Relaxed structures from a DFT study of interstitial Be at the 30° Shockley partial in Si (Fd-3m)

They can include metastable forms and reference structures, such as a clean host or a free molecule. Learned potentials proposed many of the starting structures, and made any amorphous part.

The defect in the dipole's cell (BeSi576, charge +2), relaxed in r2SCAN:
577
Lattice="20.5541 -18.8822 0.9265 19.5229 18.8822 -0.7957 0 0 15.3992" pbc="T T T"
Si 11.994 9.028 -0.318
Si 27.565 9.829 -0.26
Si 25.374 6.675 -0.17
Si 25.361 9.025 -0.18
Si 14.233 9.807 -0.202
Si 14.263 12.175 -0.182
Si 16.548 3.533 -0.082
Si 23.217 3.537 -0.066
Si 16.498 5.889 -0.149
Si 23.165 5.888 -0.12
Si 18.723 6.668 -0.12
Si 18.706 9.024 -0.136
Si 20.929 9.808 -0.131
Si 20.94 12.164 -0.103
Si 16.504 12.949 -0.115
Si 23.159 12.95 -0.129
Si 23.195 15.306 -0.064
Si 21.011 2.74 -0.043
Si 16.565 15.308 -0.043
Si 18.805 16.105 -0.016
Si 12.378 -0.41 0.143
Si 18.907 -0.4 0.085
Si 14.55 0.39 0.07
Si 21.11 0.388 0.065
Si 12.422 -2.777 0.268
Si 25.755 -2.765 0.254
Si 28.089 -6.662 0.403
Si 10.289 -6.033 0.439
Si 10.284 -3.724 0.439
Si 30.345 -3.456 0.433
Si 30.326 -5.849 0.504
Si 8.049 -6.721 0.559
Si 5.878 -2.772 0.674
Be 29.494 1.515 0.722
Si 32.609 -2.726 0.824
Si 5.952 -0.392 0.851
Si 3.787 0.409 0.942
Si 39.557 -0.41 1.067
Si 37.367 0.398 1.118
Si 4.066 2.764 1.164
Si 6.334 3.529 1.245
Si 32.844 -0.38 1.254
Si 6.378 5.894 1.32
Si 33.186 3.619 1.406
Si 33.14 5.96 1.484
Si 8.627 6.646 1.52
Si 28.686 6.734 1.636
Si 28.687 9.072 1.638
Si 10.876 9.836 1.58
Si 9.185 -0.624 1.719
Si 10.949 2.694 1.682
Si 30.968 2.943 1.714
Si 13.136 5.879 1.682
Si 26.494 5.908 1.744
Si 15.358 9.029 1.738
Si 13.173 3.516 1.764
Si 26.527 3.554 1.818
Si 19.838 5.882 1.814
Si 15.366 6.668 1.76
Si 22.054 6.668 1.807
Si 22.036 9.02 1.791
Si 17.589 9.809 1.786
Si 24.251 9.801 1.755
Si 17.609 12.167 1.814
Si 24.254 12.15 1.778
Si 19.838 12.953 1.831
Si 17.676 2.744 1.865
Si 24.33 2.751 1.862
Si 19.893 3.528 1.872
Si 19.89 15.309 1.902
Si 22.114 16.106 1.885
Si 15.593 -0.4 2.044
Si 22.251 -0.407 1.984
Si 28.801 -0.394 1.977
Si 11.246 0.368 2.039
Si 17.798 0.392 2.007
Si 24.451 0.401 1.974
Si 17.973 -16.116 2.095
Si 20.198 -15.318 2.078
Si 20.172 -3.538 2.116
Si 15.725 -2.753 2.131
Si 22.39 -2.757 2.124
Si 20.244 -12.961 2.152
Si 15.834 -12.154 2.206
Si 22.474 -12.177 2.168
Si 15.824 -9.805 2.232
Si 22.489 -9.817 2.198
Si 18.041 -9.026 2.194
Si 24.723 -9.039 2.246
Si 18.014 -6.673 2.182
Si 24.71 -6.675 2.225
Si 13.572 -5.904 2.246
Si 20.232 -5.892 2.172
Si 13.526 -3.551 2.195
Si 26.902 -3.521 2.226
Si 26.946 -5.89 2.303
Si 9.17 -2.883 2.33
Si 29.148 -2.736 2.293
Si 30.936 0.605 2.297
Si 29.201 -9.853 2.403
Si 11.389 -9.059 2.353
Si 11.376 -6.721 2.375
Si 31.455 -6.664 2.463
Si 6.942 -5.954 2.504
Si 6.961 -3.616 2.549
Si 33.702 -5.91 2.66
Si 33.752 -3.545 2.737
Si 7.256 0.366 2.699
Si 36.018 -2.778 2.815
Si 2.718 -0.407 2.861
Si 0.528 0.399 2.912
Si 36.29 -0.423 3.031
Si 34.125 0.389 3.124
Si 7.478 2.706 3.152
Si 34.21 2.766 3.315
Si 32.034 6.723 3.432
Si 9.748 3.433 3.538
Si 9.753 5.824 3.479
Si 11.994 9.028 3.533
Si 29.767 3.739 3.581
Si 29.79 6.047 3.56
Si 11.988 6.647 3.58
Si 27.579 9.817 3.594
Si 14.316 2.736 3.73
Si 27.636 2.779 3.736
Si 16.493 5.884 3.702
Si 23.175 5.888 3.73
Si 18.718 6.666 3.731
Si 25.384 6.679 3.683
Si 18.706 9.023 3.713
Si 25.367 9.029 3.669
Si 14.231 9.812 3.65
Si 20.929 9.809 3.719
Si 14.256 12.182 3.675
Si 20.946 12.165 3.745
Si 16.497 12.952 3.741
Si 23.168 12.951 3.719
Si 21.019 2.742 3.806
Si 16.542 3.527 3.77
Si 23.224 3.536 3.79
Si 16.552 15.312 3.818
Si 23.216 15.309 3.781
Si 18.79 16.105 3.84
Si 18.949 -0.397 3.924
Si 25.506 -0.406 3.931
Si 21.151 0.39 3.909
Si 27.669 0.418 3.867
Si 21.279 -16.116 3.996
Si 16.895 -15.309 4.044
Si 23.521 -15.321 4.022
Si 19.054 -2.75 4.031
Si 12.225 -0.428 4.049
Si 14.437 0.387 3.952
Si 16.923 -12.954 4.115
Si 23.577 -12.962 4.097
Si 19.143 -12.17 4.086
Si 19.147 -9.814 4.116
Si 21.372 -9.033 4.12
Si 21.349 -6.677 4.106
Si 16.904 -5.891 4.108
Si 23.576 -5.901 4.135
Si 16.846 -3.539 4.055
Si 23.52 -3.545 4.07
Si 12.416 -2.773 4.126
Si 25.741 -2.751 4.115
Si 25.82 -12.188 4.162
Si 12.511 -9.827 4.248
Si 25.844 -9.821 4.184
Si 14.717 -9.025 4.167
Si 14.693 -6.677 4.159
Si 28.084 -9.043 4.3
Si 28.093 -6.663 4.255
Si 10.245 -5.912 4.296
Si 30.332 -5.849 4.348
Si 10.225 -3.551 4.303
Si 30.356 -3.458 4.299
Si 8.046 -6.72 4.412
Si 5.919 -2.791 4.516
Si 6.133 -0.429 4.638
Si 32.636 -2.741 4.657
Si 3.925 0.391 4.746
Si 30.919 0.62 4.769
Si 32.98 -0.407 5.015
Si 39.491 -0.409 4.953
Si 37.296 0.397 5.018
Si 4.085 2.755 5.003
Si 6.347 3.519 5.078
Si 6.386 5.887 5.161
Si 33.141 3.624 5.255
Si 33.146 5.96 5.331
Si 30.941 2.879 5.389
Si 8.631 6.645 5.365
Si 10.875 9.839 5.429
Si 10.922 2.681 5.547
Si 13.126 5.869 5.535
Si 28.692 6.731 5.524
Si 28.689 9.068 5.512
Si 13.158 3.501 5.619
Si 26.496 5.909 5.604
Si 15.36 6.66 5.611
Si 15.356 9.024 5.586
Si 22.036 9.019 5.64
Si 17.589 9.804 5.635
Si 24.251 9.799 5.605
Si 24.25 12.147 5.633
Si 28.971 -0.372 5.704
Si 17.681 2.745 5.712
Si 24.335 2.747 5.72
Si 19.896 3.529 5.721
Si 26.527 3.559 5.66
Si 19.841 5.883 5.662
Si 22.056 6.667 5.655
Si 17.613 12.163 5.66
Si 19.842 12.951 5.678
Si 19.897 15.308 5.744
Si 22.124 16.106 5.725
Si 15.629 -0.4 5.85
Si 17.825 0.394 5.829
Si 20.187 -15.318 5.934
Si 22.238 -0.405 5.863
Si 24.432 0.394 5.851
Si 17.958 -16.117 5.956
Si 20.238 -12.96 6.005
Si 22.468 -12.174 6.021
Si 22.487 -9.815 6.049
Si 18.042 -9.023 6.046
Si 18.014 -6.671 6.036
Si 20.231 -5.892 6.025
Si 13.533 -3.554 6.044
Si 20.172 -3.538 5.968
Si 15.73 -2.753 5.973
Si 22.388 -2.756 5.976
Si 11.089 0.349 5.99
Si 15.833 -12.149 6.053
Si 15.826 -9.801 6.083
Si 24.721 -9.036 6.097
Si 24.713 -6.673 6.074
Si 13.577 -5.906 6.088
Si 26.948 -5.885 6.15
Si 26.914 -3.518 6.071
Si 29.152 -2.702 6.14
Si 11.39 -9.063 6.178
Si 11.38 -6.727 6.175
Si 29.202 -9.854 6.252
Si 31.448 -6.659 6.318
Si 9.144 -2.873 6.309
Si 6.936 -5.957 6.359
Si 6.944 -3.62 6.428
Si 33.693 -5.902 6.519
Si 33.737 -3.534 6.605
Si 35.997 -2.767 6.676
Si 2.777 -0.406 6.656
Si 0.584 0.398 6.719
Si 7.09 0.394 6.653
Si 36.15 -0.403 6.927
Si 9.141 -0.62 6.963
Si 33.942 0.426 7.034
Si 7.449 2.724 7.022
Si 34.165 2.785 7.163
Si 9.745 5.83 7.332
Si 32.033 6.725 7.277
Si 9.732 3.442 7.394
Si 29.844 3.557 7.393
Si 29.835 5.916 7.397
Si 11.983 6.649 7.43
Si 11.993 9.029 7.382
Si 27.566 9.829 7.442
Si 25.377 6.677 7.533
Si 25.362 9.025 7.521
Si 14.233 9.808 7.498
Si 14.261 12.175 7.518
Si 27.834 0.422 7.643
Si 14.331 2.737 7.577
Si 27.659 2.766 7.563
Si 16.55 3.533 7.619
Si 23.219 3.534 7.637
Si 16.499 5.889 7.551
Si 23.169 5.886 7.581
Si 18.724 6.668 7.581
Si 18.707 9.024 7.564
Si 20.93 9.807 7.57
Si 20.94 12.164 7.597
Si 23.16 12.948 7.572
Si 16.502 12.951 7.584
Si 23.195 15.305 7.636
Si 25.627 -0.401 7.741
Si 21.014 2.74 7.658
Si 16.563 15.309 7.657
Si 18.804 16.105 7.683
Si 21.291 -16.116 7.839
Si 12.379 -0.41 7.843
Si 18.91 -0.399 7.786
Si 14.55 0.39 7.771
Si 21.114 0.387 7.768
Si 16.867 -15.314 7.898
Si 23.531 -15.324 7.862
Si 23.582 -12.965 7.94
Si 19.136 -12.172 7.938
Si 16.839 -3.536 7.907
Si 23.528 -3.54 7.916
Si 19.047 -2.751 7.882
Si 16.913 -12.957 7.965
Si 25.825 -12.195 8.006
Si 19.147 -9.815 7.966
Si 25.845 -9.826 8.031
Si 14.711 -9.029 8.018
Si 21.372 -9.033 7.971
Si 14.684 -6.679 8.011
Si 21.354 -6.676 7.955
Si 16.894 -5.89 7.959
Si 23.58 -5.897 7.983
Si 12.423 -2.777 7.968
Si 25.753 -2.75 7.957
Si 12.497 -9.812 8.098
Si 28.083 -9.044 8.149
Si 28.088 -6.664 8.104
Si 10.289 -6.032 8.138
Si 10.284 -3.724 8.139
Si 30.334 -3.45 8.146
Si 30.323 -5.841 8.203
Si 8.05 -6.722 8.259
Si 5.878 -2.774 8.374
Si 32.602 -2.721 8.526
Si 5.951 -0.392 8.55
Si 3.786 0.409 8.64
Si 39.551 -0.409 8.763
Si 37.36 0.398 8.813
Si 4.065 2.763 8.862
Si 6.333 3.529 8.944
Si 32.824 -0.38 8.973
Si 6.377 5.894 9.02
Si 33.122 3.615 9.128
Si 33.14 5.953 9.18
Si 8.626 6.646 9.219
Si 28.699 6.725 9.316
Si 28.69 9.062 9.337
Si 10.875 9.839 9.279
Si 9.185 -0.624 9.419
Si 10.949 2.694 9.381
Si 30.918 2.875 9.353
Si 13.135 5.88 9.381
Si 26.506 5.901 9.442
Si 15.357 9.03 9.437
Si 13.173 3.517 9.463
Si 26.541 3.549 9.488
Si 19.841 5.882 9.515
Si 15.366 6.668 9.46
Si 22.057 6.666 9.506
Si 22.038 9.019 9.492
Si 17.589 9.809 9.485
Si 24.254 9.799 9.457
Si 24.256 12.148 9.48
Si 17.609 12.168 9.512
Si 19.838 12.953 9.53
Si 28.836 -0.387 9.642
Si 24.473 0.392 9.647
Si 17.679 2.744 9.567
Si 24.346 2.744 9.558
Si 19.897 3.528 9.574
Si 19.89 15.309 9.6
Si 22.114 16.106 9.584
Si 15.595 -0.399 9.745
Si 22.269 -0.404 9.682
Si 11.245 0.368 9.739
Si 17.8 0.392 9.707
Si 17.968 -16.116 9.793
Si 20.193 -15.319 9.777
Si 20.175 -3.537 9.815
Si 15.725 -2.753 9.83
Si 22.393 -2.755 9.82
Si 20.242 -12.962 9.851
Si 15.828 -12.152 9.905
Si 22.472 -12.179 9.868
Si 15.825 -9.804 9.931
Si 22.487 -9.82 9.898
Si 18.041 -9.024 9.894
Si 24.72 -9.043 9.945
Si 18.016 -6.672 9.881
Si 24.707 -6.681 9.923
Si 13.572 -5.903 9.945
Si 20.233 -5.891 9.871
Si 13.527 -3.55 9.895
Si 26.901 -3.533 9.919
Si 30.894 0.612 9.948
Si 26.939 -5.895 10.001
Si 9.17 -2.884 10.03
Si 29.125 -2.713 9.998
Si 29.201 -9.853 10.103
Si 11.389 -9.059 10.051
Si 11.377 -6.722 10.074
Si 31.452 -6.661 10.162
Si 6.944 -5.957 10.205
Si 6.962 -3.618 10.249
Si 33.701 -5.91 10.36
Si 33.75 -3.546 10.432
Si 7.255 0.366 10.399
Si 36.017 -2.776 10.515
Si 2.716 -0.407 10.559
Si 0.526 0.399 10.608
Si 36.296 -0.422 10.732
Si 34.133 0.383 10.817
Si 7.478 2.706 10.852
Si 34.208 2.763 10.996
Si 32.033 6.725 11.122
Si 9.748 3.433 11.238
Si 29.794 3.727 11.237
Si 9.753 5.824 11.178
Si 29.795 6.033 11.247
Si 11.993 9.029 11.232
Si 11.987 6.648 11.279
Si 27.583 9.809 11.291
Si 14.316 2.736 11.43
Si 27.666 2.764 11.398
Si 16.493 5.884 11.402
Si 23.18 5.885 11.429
Si 18.718 6.666 11.43
Si 25.391 6.672 11.376
Si 18.706 9.023 11.412
Si 25.37 9.024 11.372
Si 14.231 9.812 11.351
Si 20.929 9.809 11.418
Si 14.256 12.181 11.373
Si 20.946 12.165 11.444
Si 16.498 12.952 11.44
Si 23.168 12.951 11.419
Si 27.691 0.402 11.532
Si 21.026 2.742 11.508
Si 16.541 3.527 11.469
Si 23.235 3.532 11.481
Si 16.553 15.31 11.514
Si 23.216 15.309 11.481
Si 18.792 16.105 11.539
Si 18.952 -0.397 11.623
Si 25.523 -0.407 11.616
Si 21.156 0.389 11.601
Si 21.279 -16.116 11.694
Si 16.891 -15.311 11.742
Si 23.521 -15.322 11.721
Si 19.055 -2.75 11.729
Si 12.224 -0.428 11.749
Si 14.437 0.387 11.651
Si 16.922 -12.955 11.81
Si 23.577 -12.963 11.796
Si 19.142 -12.17 11.785
Si 19.147 -9.814 11.815
Si 21.371 -9.034 11.819
Si 21.349 -6.678 11.805
Si 16.904 -5.89 11.807
Si 23.575 -5.901 11.832
Si 16.847 -3.538 11.755
Si 23.521 -3.546 11.767
Si 12.415 -2.774 11.825
Si 25.741 -2.753 11.805
Si 25.819 -12.189 11.862
Si 12.512 -9.827 11.946
Si 25.844 -9.821 11.883
Si 14.717 -9.025 11.865
Si 14.694 -6.676 11.858
Si 28.084 -9.043 12
Si 28.092 -6.663 11.951
Si 10.245 -5.913 11.996
Si 30.33 -5.846 12.049
Si 10.225 -3.552 12.003
Si 30.349 -3.456 11.981
Si 8.048 -6.725 12.113
Si 5.919 -2.792 12.215
Si 6.131 -0.429 12.337
Si 32.634 -2.743 12.352
Si 3.923 0.392 12.444
Si 30.959 0.606 12.402
Si 33.003 -0.416 12.713
Si 39.497 -0.409 12.655
Si 37.305 0.396 12.715
Si 4.085 2.755 12.702
Si 6.347 3.519 12.778
Si 33.151 3.624 12.942
Si 6.386 5.888 12.861
Si 30.958 2.857 13.048
Si 33.147 5.959 13.02
Si 8.631 6.645 13.065
Si 10.875 9.839 13.13
Si 10.921 2.681 13.246
Si 13.126 5.869 13.234
Si 28.696 6.72 13.208
Si 28.692 9.062 13.215
Si 13.157 3.501 13.318
Si 26.542 3.546 13.306
Si 26.501 5.903 13.307
Si 15.36 6.66 13.31
Si 22.057 6.667 13.35
Si 15.356 9.023 13.285
Si 22.036 9.019 13.339
Si 17.589 9.804 13.334
Si 24.251 9.799 13.303
Si 24.25 12.148 13.332
Si 29.014 -0.379 13.364
Si 17.681 2.745 13.411
Si 24.341 2.745 13.422
Si 19.896 3.529 13.418
Si 19.841 5.883 13.361
Si 17.613 12.163 13.359
Si 19.842 12.951 13.377
Si 19.897 15.308 13.443
Si 22.124 16.107 13.425
Si 15.629 -0.401 13.548
Si 17.824 0.393 13.527
Si 24.429 0.393 13.525
Si 17.965 -16.118 13.649
Si 20.191 -15.317 13.634
Si 22.234 -0.407 13.561
Si 20.239 -12.96 13.703
Si 22.469 -12.173 13.721
Si 15.835 -12.149 13.75
Si 22.488 -9.814 13.748
Si 18.042 -9.023 13.745
Si 18.013 -6.672 13.735
Si 20.231 -5.892 13.724
Si 13.533 -3.555 13.743
Si 20.17 -3.539 13.667
Si 15.73 -2.754 13.672
Si 22.387 -2.758 13.671
Si 11.088 0.349 13.689
Si 15.826 -9.802 13.781
Si 24.722 -9.036 13.796
Si 24.714 -6.672 13.772
Si 13.577 -5.907 13.787
Si 26.949 -5.885 13.848
Si 26.915 -3.516 13.761
Si 29.156 -2.708 13.837
Si 11.391 -9.064 13.875
Si 11.38 -6.727 13.875
Si 29.202 -9.854 13.951
Si 31.45 -6.66 14.014
Si 9.144 -2.873 14.008
Si 6.936 -5.957 14.058
Si 6.943 -3.62 14.127
Si 33.694 -5.903 14.219
Si 33.741 -3.534 14.296
Si 36.003 -2.771 14.374
Si 2.78 -0.406 14.357
Si 0.587 0.398 14.42
Si 7.09 0.394 14.352
Si 36.171 -0.409 14.63
Si 9.141 -0.62 14.663
Si 33.966 0.417 14.717
Si 7.449 2.724 14.722
Si 34.186 2.773 14.835
Si 9.746 5.829 15.032
Si 32.043 6.719 14.972
Si 9.732 3.441 15.094
Si 29.872 3.576 15.051
Si 29.826 5.954 15.116
Si 11.984 6.648 15.13
Si 27.776 0.35 15.281
Si 14.329 2.736 15.276
Si 27.629 2.779 15.27
Si 21.293 -16.116 15.538
Si 25.546 -0.42 15.456
Si 16.883 -15.313 15.595
Si 23.533 -15.323 15.562
Si 23.583 -12.964 15.64
Si 19.139 -12.171 15.637
Si 16.837 -3.538 15.607
Si 23.52 -3.54 15.616
Si 19.046 -2.752 15.581
Si 16.916 -12.956 15.661
Si 25.826 -12.194 15.706
Si 19.148 -9.814 15.665
Si 25.846 -9.825 15.731
Si 14.71 -9.033 15.717
Si 21.373 -9.032 15.67
Si 14.681 -6.682 15.711
Si 21.353 -6.675 15.654
Si 16.893 -5.892 15.659
Si 23.582 -5.897 15.682
Si 12.492 -9.813 15.798
Si 28.084 -9.044 15.849
